When an O atom (bonded to 1 In, 2 Ga and 1 Zn; 3.40 Å from the defect) at interstitial H (charge -1; as H on metal; nearest metals Ga at 1.7 Å, Zn at 1.8 Å, Zn at 2.6 Å, In at 3.0 Å and Ga at 3.1 Å) in amorphous InGaZnO4 (cooled at 270 K/ps) is calculated with HSE06 on r2SCAN geometries (remark: such values missed their lab check; a learned potential made the glass; usually not the lowest form at this charge), the electric quadrupole coupling constant C_Q of the O-17 nucleus is 0.92 MHz.